Calculated properties

According to r²SCAN ΔSCF on r²SCAN+rVV10 geometries, an F atom (bonded to Si of the surface; one of 2 alike) of reacted ClF3 (split into ClFO (with O from the slab, with no bond to the surface) and 2 × F (on Si)) on dehydrated a-SiO₂ surface carrying free OH groups (1.4 per nm²) alongside strained, exposed Si atoms (coverage = 0.69/nm2) (remark: not checked against measurements; one small patch, and a learned potential made the glass; the surface is metastable, as it has a lower form; other products may be lower) has a F 1s binding energy shift with respect to the mean F bonded to Cl in the free ClF₃ molecule (3 atoms) of -0.69 eV, an initial-state contribution to the F 1s core-level shift relative to F bonded to Cl in gaseous ClF₃, a mean over 3 such atoms of -1.09 eV and a final-state (screening) contribution to the F 1s binding-energy shift relative to F bonded to Cl in gaseous ClF₃, averaged over 3 such atoms of 0.40 eV.
According to PBEsol ΔSCF on r²SCAN+rVV10 geometries, an F atom (bonded to Al of the surface) of reacted WF6 (split into F5W (on Al and O) and F (on Al)) on bare amorphous Al2O3 (coverage 0.90 per nm²) (remark: not checked against measurements; one small patch, and a learned potential made the glass; other products may be lower) has a chemical shift ΔE_b of the fluorine 1s binding energy relative to fluorine bonded to tungsten in WF₆ vapour of -2.83 eV.
According to r²SCAN ΔSCF on r²SCAN+rVV10 geometries, an F atom (bonded to Zr of the surface) of intact adsorbed ClF3 on hydroxylated m-ZrO₂(1̄11) slab with 4.5 bridge-bonded OH per nm² of surface (coverage = 0.75/nm2) (remark: not checked against measurements; at best metastable, as a reacted form is lower) has a F 1s XPS chemical shift with respect to the F atom of gas-phase ClF₃ that is bound to Cl and lies 1.71 Å from its non-hydrogen neighbour of -3.57 eV, an initial-state part of the F 1s shift (relative to F bonded to Cl in gaseous ClF3, 1.71 Å from its heavy neighbour) of -1.55 eV and a final-state (screening) part of the F 1s shift (relative to F bonded to Cl in gaseous ClF3, 1.71 Å from its heavy neighbour) of -2.02 eV.
According to PBEsol ΔSCF on r²SCAN+rVV10 geometries, an F atom (bonded to W, and to Ta of the surface; F-W 2.02 Å, F-surface Ta 2.33 Å) of intact adsorbed WF6 on bare cubic TaN(100), distorted (coverage 0.65 per nm²) (remark: not checked against measurements; the thin slab distorts; the surface is metastable, as it has a lower form; a lower magnetic state wasn't used; the slab is probably too thin, so it may be 0.4 eV off; a bond of the surface opens) has a ΔBE(F 1s) vs. F bonded to W in WF₆(g) (adsorbate-free surface work function Φ added) of -5.46 eV.
According to PBEsol ΔSCF on r²SCAN+rVV10 geometries, an F atom (bonded to Ti of the surface; one of 3 alike) of reacted hexafluorobutadiene (split into C4F3 (on Si and Ti) and 3 × F (on Ti)) on clean (001) face of TiSi₂ in the C54 structure (coverage = 0.64/nm2) (remark: not checked against measurements; the thin slab distorts; the surface is metastable, as it has a lower form; other products may be lower) has a ΔE_B(F 1s) + Φ(adsorbate-free surface), relative to the average over 6 F bonded to C in gaseous C₄F₆ of -6.94 eV.
At the HSE06 ΔSCF on r²SCAN+rVV10 geometries level, an F atom (in C5HF6O2, which has no bond to the surface; bonded to C; one of 6 alike) of reacted hexafluoroacetylacetone (enol) (split into C5HF6O2 (with no bond to the surface) and H (on N)) on GaN(0001), with NH2 on three in four of the top Ga atoms and NH3 on the rest (coverage 0.95 per nm²) (remark: not checked against measurements; the slab has an unscreened polarization field; other products may be lower) shows a ΔE_B(F 1s) vs. F bonded to C in gas-phase Hhfac, mean of 6 alike atoms of -2.40 eV.
According to HSE06 ΔSCF on r²SCAN+rVV10 geometries, an F atom (in ClF2; bonded to Cl, and to Hf of the surface) of reacted ClF3 (split into ClF2 (on Hf and O) and F (on Hf)) on hydroxylated m-HfO₂(001) slab with 7.6 bridge-bonded OH per nm² of surface (coverage = 0.95/nm2) (remark: not checked against measurements; other products may be lower) has a F 1s binding energy shift with respect to the mean F bonded to Cl in the free ClF₃ molecule (3 atoms) of -3.02 eV.
At the all-electron r²SCAN ΔSCF on r²SCAN+rVV10 geometries level, an F atom (bonded to C; one of 2 alike) of gaseous difluoromethane (CH2F2) (isolated molecule) shows a chemical shift ΔE_b of the fluorine 1s binding energy relative to fluorine bonded to hydrogen in HF vapour of -0.58 eV.